Calculated properties

When the (001) surface of monoclinic NiCu$_{47}$Ge$_{6}$ [Pm, #6] is calculated with DFT (r2SCAN) (remark: on the NiCuGe side of (001), next to Cu and Ni), the DFT-r2SCAN reaction barrier for H$_{2}$O dissociation starting from the free molecule and clean surface is 0.12 eV, the r2SCAN activation energy for dissociation of adsorbed H$_{2}$O is 0.73 eV, the E$_{TS}$(H$_{2}$O dissociation, r²SCAN) is 0.12 eV and the E$_{ads}$(dissociated H$_{2}$O, adjacent fragments, r2SCAN) is -1.04 eV.
We ran DFT (r2SCAN) on the (101) surface of tetragonal Fe$_{7}$Ni$_{16}$B$_{6}$ [I4/mmm, #139] (remark: on (101), next to Fe and Ni) and found that its DFT-r2SCAN reaction barrier for H$_{2}$O dissociation starting from the free molecule and clean surface is 0.00 eV, its r2SCAN activation energy for dissociation of adsorbed H$_{2}$O is 0.60 eV, its E$_{TS}$(H$_{2}$O dissociation, r²SCAN) is 0 eV and its E$_{ads}$(dissociated H$_{2}$O, adjacent fragments, r2SCAN) is -1.35 eV.
When the (0001) surface of Ta5Au4C3 [R-3m] is calculated with DFT (r2SCAN) (remark: on the first side of (0001), next to Au), the DFT-r2SCAN reaction barrier for H$_{2}$O dissociation starting from the free molecule and clean surface is 1.29 eV, the r2SCAN activation energy for dissociation of adsorbed H$_{2}$O is 1.58 eV, the E$_{TS}$(H$_{2}$O dissociation, r²SCAN) is 1.29 eV and the E$_{ads}$(dissociated H$_{2}$O, adjacent fragments, r2SCAN) is 0.78 eV.
When the (01$\bar{1}$5) surface of eta-Hf$_{3}$N$_{2}$ [R$\bar{3}$m, #166] is calculated with DFT (r2SCAN) (remark: on (01−15), with the saddle 0.67 eV below the gas), the DFT-r2SCAN reaction barrier for H$_{2}$O dissociation starting from the free molecule and clean surface is 0.00 eV.
When the (011) surface of monoclinic LiMgMnIn$_{13}$GaAs$_{16}$ [C2, #5] is calculated with DFT (r2SCAN) (remark: on the MgIn3As4 side of (011), with the saddle 0.16 eV below the gas), the DFT-r2SCAN reaction barrier for H$_{2}$O dissociation starting from the free molecule and clean surface is 0.00 eV.
When the (001) surface of tetragonal V$_{2}$RuPd [P4/nmm, #129] is calculated with DFT (r2SCAN) (remark: on (001), next to Pd), the DFT-r2SCAN reaction barrier for H$_{2}$O dissociation starting from the free molecule and clean surface is 0.87 eV, the r2SCAN activation energy for dissociation of adsorbed H$_{2}$O is 1.19 eV and the E$_{TS}$(H$_{2}$O dissociation, r²SCAN) is 0.87 eV.
We ran DFT (r2SCAN) on the (010) surface of orthorhombic Ta$_{2}$GeB$_{3}$ [Cmcm, #63] (remark: on (010), next to Ge) and found that its DFT-r2SCAN reaction barrier for H$_{2}$O dissociation starting from the free molecule and clean surface is 0.80 eV, its r2SCAN activation energy for dissociation of adsorbed H$_{2}$O is 0.93 eV, its E$_{TS}$(H$_{2}$O dissociation, r²SCAN) is 0.8 eV and its E$_{ads}$(dissociated H$_{2}$O, adjacent fragments, r2SCAN) is -0.06 eV.
When the (0001) surface of trigonal Mg$_{2}$Ti$_{3}$N$_{2}$ [P$\bar{3}$m1, #164] is calculated with DFT (r2SCAN) (remark: on (0001), nearest to Mg), the DFT-r2SCAN reaction barrier for H$_{2}$O dissociation starting from the free molecule and clean surface is 0.17 eV, the r2SCAN activation energy for dissociation of adsorbed H$_{2}$O is 0.58 eV and the E$_{TS}$(H$_{2}$O dissociation, r²SCAN) is 0.17 eV.
When the (131) surface of monoclinic Sn$_{6}$Sb$_{4}$OTe [Cm, #8] is calculated with DFT (r2SCAN) (remark: on the O side of (131), with the saddle 0.27 eV below the gas), the DFT-r2SCAN reaction barrier for H$_{2}$O dissociation starting from the free molecule and clean surface is 0.00 eV.
We ran DFT (r2SCAN) on the (0001) surface of Ti2NbN4 [P-3m1] (remark: on (0001), with the saddle 0.02 eV below the gas) and found that its DFT-r2SCAN reaction barrier for H$_{2}$O dissociation starting from the free molecule and clean surface is 0.00 eV.
We ran DFT (r2SCAN) on the (010) surface of monoclinic Cu$_{2}$GaS$_{3}$ [Cc, #9] (remark: on the CuGaS2 side of (010), with the saddle 0.16 eV below the gas) and found that its DFT-r2SCAN reaction barrier for H$_{2}$O dissociation starting from the free molecule and clean surface is 0.00 eV.
When the (10-2) surface of Pt9Al [P-1] is calculated with DFT (r2SCAN) (remark: on (10−2), with the saddle 0.31 eV below the gas), the DFT-r2SCAN reaction barrier for H$_{2}$O dissociation starting from the free molecule and clean surface is 0.00 eV.
We ran DFT (r2SCAN) on the (001) surface of tetragonal Ir$_{6}$ZnAl$_{5}$ [P4/mmm, #123] (remark: on the Ir side of (001), with the saddle 0.05 eV below the gas) and found that its DFT-r2SCAN reaction barrier for H$_{2}$O dissociation starting from the free molecule and clean surface is 0.00 eV.
We ran DFT (r2SCAN) on the (011) surface of monoclinic CoNi$_{3}$Si$_{4}$ [Pm, #6] (remark: on the first side of (011), with the saddle 0.25 eV below the gas) and found that its DFT-r2SCAN reaction barrier for H$_{2}$O dissociation starting from the free molecule and clean surface is 0.00 eV.
When the (01$\bar{1}$1) surface of trigonal Co$_{2}$Ga$_{3}$ [P$\bar{3}$m1, #164] is calculated with DFT (r2SCAN) (remark: on (01−11), O next to Ga, H to Co), the DFT-r2SCAN reaction barrier for H$_{2}$O dissociation starting from the free molecule and clean surface is 0.31 eV, the r2SCAN activation energy for dissociation of adsorbed H$_{2}$O is 0.71 eV and the E$_{TS}$(H$_{2}$O dissociation, r²SCAN) is 0.31 eV.
We ran DFT (r2SCAN) on the (001) surface of monoclinic Ta$_{5}$Nb$_{2}$Ge$_{4}$C$_{4}$ [P2/m, #10] (remark: on (001), next to Ge) and found that its DFT-r2SCAN reaction barrier for H$_{2}$O dissociation starting from the free molecule and clean surface is 0.18 eV, its r2SCAN activation energy for dissociation of adsorbed H$_{2}$O is 0.33 eV, its E$_{TS}$(H$_{2}$O dissociation, r²SCAN) is 0.18 eV and its E$_{ads}$(dissociated H$_{2}$O, adjacent fragments, r2SCAN) is -0.64 eV.
When the (113) surface of orthorhombic LiPt$_{8}$Cu$_{15}$ [Fmmm, #69] is calculated with DFT (r2SCAN) (remark: on the LiPt4Cu7 side of (113), with the saddle 0.02 eV below the gas), the DFT-r2SCAN reaction barrier for H$_{2}$O dissociation starting from the free molecule and clean surface is 0.00 eV.
We ran DFT (r2SCAN) on the (001) surface of monoclinic Ta$_{4}$Ag$_{3}$Al$_{4}$C$_{2}$ [Pm, #6] (remark: on the AgAl side of (001), with the saddle 0.01 eV below the gas) and found that its DFT-r2SCAN reaction barrier for H$_{2}$O dissociation starting from the free molecule and clean surface is 0.00 eV.
When the (0001) surface of Co2GeSi3 [R-3m] is calculated with DFT (r2SCAN) (remark: on (0001), O next to Ge, H to Co), the DFT-r2SCAN reaction barrier for H$_{2}$O dissociation starting from the free molecule and clean surface is 0.80 eV, the r2SCAN activation energy for dissociation of adsorbed H$_{2}$O is 0.93 eV, the E$_{TS}$(H$_{2}$O dissociation, r²SCAN) is 0.8 eV and the E$_{ads}$(dissociated H$_{2}$O, adjacent fragments, r2SCAN) is 0.00 eV.
We ran DFT (r2SCAN) on the (001) surface of monoclinic Ta$_{4}$Zn [P2$_{1}$/m, #11] (remark: on (001), nearest to Zn) and found that its DFT-r2SCAN reaction barrier for H$_{2}$O dissociation starting from the free molecule and clean surface is 0.53 eV, its r2SCAN activation energy for dissociation of adsorbed H$_{2}$O is 0.92 eV and its E$_{TS}$(H$_{2}$O dissociation, r²SCAN) is 0.53 eV.
We ran DFT (r2SCAN) on the (111) surface of cubic Ni$_{3}$PtN [Pm$\bar{3}$m, #221] (remark: on (111), with the saddle 0.03 eV below the gas) and found that its DFT-r2SCAN reaction barrier for H$_{2}$O dissociation starting from the free molecule and clean surface is 0.00 eV.
We ran DFT (r2SCAN) on the (001) surface of tetragonal Nb$_{2}$VC$_{3}$ [P4/nmm, #129] (remark: on the second side of (001), with the saddle 0.04 eV below the gas) and found that its DFT-r2SCAN reaction barrier for H$_{2}$O dissociation starting from the free molecule and clean surface is 0.00 eV.
When the (111) surface of Ni12Pd4B [Im-3m] is calculated with DFT (r2SCAN) (remark: on the B side of (111), with the saddle 0.32 eV below the gas), the DFT-r2SCAN reaction barrier for H$_{2}$O dissociation starting from the free molecule and clean surface is 0.00 eV.
When the (010) surface of orthorhombic Co$_{2}$FeN$_{3}$ [Imm2, #44] is calculated with DFT (r2SCAN) (remark: on (010), with the saddle 0.36 eV below the gas), the DFT-r2SCAN reaction barrier for H$_{2}$O dissociation starting from the free molecule and clean surface is 0.00 eV.
When the (001) surface of TiTa2Au [P4/nmm] is calculated with DFT (r2SCAN) (remark: on (001), O next to Ti, H to Au), the DFT-r2SCAN reaction barrier for H$_{2}$O dissociation starting from the free molecule and clean surface is 0.76 eV, the r2SCAN activation energy for dissociation of adsorbed H$_{2}$O is 1.06 eV and the E$_{TS}$(H$_{2}$O dissociation, r²SCAN) is 0.76 eV.
When the (112) surface of tetragonal FeNi$_{6}$Al [P4/mmm, #123] is calculated with DFT (r2SCAN) (remark: on (112), O next to Al, H to Al and Ni), the DFT-r2SCAN reaction barrier for H$_{2}$O dissociation starting from the free molecule and clean surface is 0.17 eV, the r2SCAN activation energy for dissociation of adsorbed H$_{2}$O is 0.63 eV and the E$_{TS}$(H$_{2}$O dissociation, r²SCAN) is 0.17 eV.
We ran DFT (r2SCAN) on the (001) surface of Nb6Si5 [Ibam] (remark: on (001), with the saddle 0.59 eV below the gas) and found that its DFT-r2SCAN reaction barrier for H$_{2}$O dissociation starting from the free molecule and clean surface is 0.00 eV.